Simulation summary

Formula	Symmetry	Case	Method	Remark	Result
CoIn8Y2	#123	lattice fixed to that of Sc2CoIn8	r2SCAN	-	mean nearest-neighbour (NN) spacing 2.927 Å; ⟨d_NN⟩ (Y site, 12-fold coordination) 3.172 Å
Ba4TiRuO8	Cmmm	on the lattice of Sr4TiRuO8	r2SCAN	-	mean nearest-neighbour (NN) spacing 2.096 Å; ⟨d_NN⟩ (Ba site, 9-fold coordination) 2.703 Å
Bi3Sb2Se2	C2/m	on the lattice of Bi3Sb2Te2	r2SCAN	-	mean nearest-neighbour (NN) spacing 2.876 Å; ⟨d_NN⟩ (Se site, 5-fold coordination) 3.255 Å
InLaSe4TlY	#10	lattice fixed to that of LaTlInBiSe4	r2SCAN	-	mean nearest-neighbour (NN) spacing 3.031 Å; ⟨d_NN⟩ (Y site, 6-fold coordination) 2.914 Å
Si2C3	Imma	on the lattice of Ge2C3	r²SCAN+D3(BJ)	-	mean nearest-neighbour (NN) spacing 1.687 Å; mean radius of the first coordination shell around the silicon site 1.955 Å
InLi3	#139	-	r2SCAN	doubtful	mean nearest-neighbour (NN) spacing 2.876 Å
Al6CoCu3Ni2	#6	+4.5% equibiaxial strain in (001), other strain components zero	PBEsol	-	mean nearest-neighbour (NN) spacing 2.542 Å; minimum first-shell distance around Ni 2.509 Å; d_max from Ni to its first coordination shell 2.615 Å
CuAgB2Se4	I-4	+1.5% biaxial strain in the (001) plane, other dimensions held	HSE06	-	mean nearest-neighbour (NN) spacing 2.211 Å; minimum first-shell distance around Cu 2.517 Å; d_max from Cu to its first coordination shell 2.517 Å